First-principles data

Within DFT (PBEsol), Cd₂Sn₂AsP₃ (space group C2, no. 5) is found to have a bulk modulus B0 of 62 GPa.

Within DFT (PBEsol), YZrCu₂Ga₂ (space group P6̄m2, no. 187) is found to have a bulk modulus B0 of 106 GPa.

Within DFT-LDA, CaIn₃Pd₄ (space group Im3̄m, no. 229) is found to have a bulk modulus B0 of 126 GPa.

Within DFT (PBEsol), NiAg₂In (space group I4/mmm, no. 139) is found to have a bulk modulus B0 of 126 GPa.

Fe₂Co₃Mn (space group P4mm, no. 99) was studied in SevenNet-0 (machine-learned potential), where its bulk modulus B0 equals 164 GPa.

Hf₂PtSe₄Te₂ (space group P3m1, no. 156) was studied in rVV10, where its bulk modulus B0 equals 35 GPa.

AlNbO₄ (space group F4̄3m, no. 216) was studied in MACE-MPA-0 (machine-learned potential), where its bulk modulus B0 equals 81 GPa.

Cs₂RbWO₃F₃ (space group R3, no. 146) was studied in r2SCAN meta-GGA, where its bulk modulus B0 equals 37 GPa.

In₄BSb₅ (space group R3m, no. 160) was studied in SevenNet-0 (machine-learned potential), where its bulk modulus B0 equals 36 GPa.

Nb₃C (space group Cmcm, no. 63) was studied in DFT (PBEsol), where its bulk modulus B0 equals 230 GPa.

Within r2SCAN+D3(BJ), RePtMo₂S₈ (space group P6̄m2, no. 187) is found to have a bulk modulus B0 of 52 GPa.

Ca2RhPt3 (space group R-3m) was studied in DFT (PBEsol), where its bulk modulus B0 equals 151 GPa.

NbVN₂ (space group Pmm2, no. 25) (m/n superlattice, m = 1, n = 1) was studied in PET-MAD-S 1.6 (machine-learned potential), where its bulk modulus B0 equals 273 GPa.

Zr₄B₂TeSe (space group P6̄m2, no. 187) was studied in DFT (PBEsol), where its bulk modulus B0 equals 135 GPa.

Zn₃CdAt₈ (space group P3̄m1, no. 164) was studied in rVV10, where its bulk modulus B0 equals 22 GPa.

Within DFT (PBEsol), SnB₂TiSe₆ (space group R3̄, no. 148) is found to have a bulk modulus B0 of 49 GPa.

Within PET-OMAD-S (machine-learned potential), CdZn₃Sn₂O₈ (space group R3̄m, no. 166) is found to have a bulk modulus B0 of 152 GPa.

CdZn₃STe₃ (space group R3m, no. 160) was studied in DFT-LDA, where its bulk modulus B0 equals 57 GPa.

Within DFT (PBEsol), TaTiAu₈ (space group Cmmm, no. 65) is found to have a bulk modulus B0 of 176 GPa.

RbNaTl₂BrCl₃ (space group Pm, no. 6) was studied in PET-OMAD-S (machine-learned potential), where its bulk modulus B0 equals 17 GPa.

W2TiMoTe8 (space group P-6m2) was studied in rVV10, where its bulk modulus B0 equals 38 GPa.

Within PET-OMat-S (machine-learned potential), Zn6SeTe5 (space group P3m1) is found to have a bulk modulus B0 of 44 GPa.

Within DFT (PBEsol), Na2SrSnTe4 (space group I-42m) is found to have a bulk modulus B0 of 25 GPa.

Within rVV10, HfTiSe₃S (space group C2, no. 5) is found to have a bulk modulus B0 of 36 GPa.